First-principles data

formula; case; method; remark; TS bond length of the reacting N–H pair [Å]; TS bond length of the reacting O–H pair [Å]
amorphous HfO₂ with 6.7×10¹⁴ OH/cm²; "reaction Hf(NMe2)4 → HfC8H24N4(H)* (in which the surface's O-H bond parts, with what it took from the surface in brackets; Hf(NMe2)4 = tetrakis(dimethylamido)hafnium) at a full inhibitor layer of benzenethiol (bound by PhSH + OH* → C6H5S* + H2O; 4.2 per nm²), less one molecule per cell,, 1.19 nm² cell"; r²SCAN+rVV10; "an unconfirmed saddle; one patch of a glass that a learned potential made"; 1.62; 1.09